First-principles data

We ran optB88-vdW on ZrHfN2 (P-6m2) and found that its density of states within about 0.2 eV of the Fermi level is 0.266 states/eV per atom.

We ran HSE12s on Li2ScMnS4 (P2/m) and found that its density of states within about 0.4 eV of the Fermi level is 0.126 states/eV per atom, its spin polarisation near the Fermi level is 98.63 % and its largest spin moment on one atom is 4.247 μB.

When a neutral Pd-on-Al antisite (4-fold site) in La2Pd4InAl3 (C222) (30-atom cell, from the pure elements) is calculated with r²SCAN+SOC (remark: doubtful: it includes the strain energy of another functional's geometry), the formation energy is 0.2 eV.

We ran PBEsol+SOC on Ru_Mg in cubic magnesium peroxide (1/8 substitution) and found that its computed gap between filled and empty levels is 0.259 eV.